DFT results

Bi2In3Ag3 (space group Pm), biaxial ε∥ = +2%, (001) plane
functional: DFT-r2SCAN
density of states within about 0.2 eV of the Fermi energy: 0.391 states/eV per atom
energy relative to the unstrained structure: 1.558 meV atom⁻¹
half-trace of the in-plane stress tensor (compression negative): 0.191 GPa

Ag2As2SnS6 (space group P-3)
functional: DFT (LDA)
remark: doubtful: it relaxed to a cell whose proportions differ from the given one's by over 8%
mean atomic volume: 20.5 A^3/atom

FeB-type titanium monosilicide, ε = +2% along [001], all other strain components zero
functional: LDA (VWN)
density of states within about 0.2 eV of the Fermi energy: 0.341 states/eV per atom

BiNa (space group P4/mmm), pressure: 1 GPa
functional: revPBE
density of states within about 0.2 eV of the Fermi energy: 0.377 states/eV per atom
⟨vF⟩: 10.20 10⁵ m/s

BaSrZr2O6 (space group Pmm2), +1.5% uniaxial strain along [001]
functional: DFT-PBEsol
cell parameter a: 4.137 Å
unit-cell parameter b: 8.268 Å
unit-cell edge length c: 4.236 Å
crystallographic density Dx: 5.769 g/cm³
average nearest-neighbor distance: 2.196 Å
shortest O–X distance (X in the first shell): 2.034 Å

Ir2Cu (space group I4/mmm), on the lattice of Co2Cu
functional: DFT (LDA)
density of states within about 0.2 eV of the Fermi energy: 1.168 states/eV per atom
⟨vF⟩: 4.364 10⁵ m/s

InB6N7 (space group Fmm2)
functional: r2SCAN+D3(BJ)
conduction-band effective mass: 0.50 m₀

ZrTiO4 (space group P21/m)
functional: DFT-PBE
formation enthalpy: -3.18 eV/atom
experiment: ZrTiO4 (Pbcn): formation enthalpy -2024.1 kJ/mol (298 K)

In4PAs2Sb (space group R3m)
functional: SevenNet-l3i5 (machine-learned potential)
remark: without LO-TO splitting
top zone-centre optical mode: 301 cm^-1

NbTa2C3 (space group P-62m), at the lattice parameters of Ta2NbN3
functional: rSCAN
density of states within about 0.2 eV of the Fermi energy: 0.590 states/eV per atom

InLi3O2 (space group R-3m), at 7.5 GPa
functional: PET-OMat-S (machine-learned potential)
frequency of the lowest Γ-point optical mode (negative values denote imaginary frequencies): -119.9 cm^-1

magnesium germanium nitride (MgGeN2) (space group P3m1)
functional: PBE+D3(BJ)
remark: doubtful: the gap is so narrow that the bands may be inverted
hole eff. mass (directional harmonic avg.): 0.350 m₀

AlB2-type niobium diboride, pressure: 10 GPa
functional: AM05
mean atomic volume: 8.8 A^3/atom

Cu5In3O4 (space group C2/m)
functional: PBE+D3(BJ)
remark: doubtful: it includes the strain energy of another functional's geometry
formation enthalpy: -0.32 eV/atom

CoCu (space group P3m1), on the lattice of CoAl
functional: revTPSS
density of states within about 0.2 eV of the Fermi energy: 0.640 states/eV per atom
⟨vF⟩: 4.104 10⁵ m/s
spin polarisation near the Fermi level: -50.33 %
maximum local spin moment: 1.773 μ_B

GeSb2SeTe3 (space group Imm2)
functional: DFT-PBE
formation enthalpy: -0.07 eV/atom